Computed values

| Compound | Case | Method | Remark | C_Q(¹⁷O) [MHz] |
|---|---|---|---|---|
| non-crystalline InGaZnO4 formed by cooling at 3 kelvin per picosecond | O atom (bonded to 2 In and 1 Ga at 1.82 to 2.16 Å) (the lower in coupling of 2 such), defect-free, melt-quenched sample 2 | LAK on r2SCAN geometries | such values missed their lab check; a learned potential made the glass | 3.90 |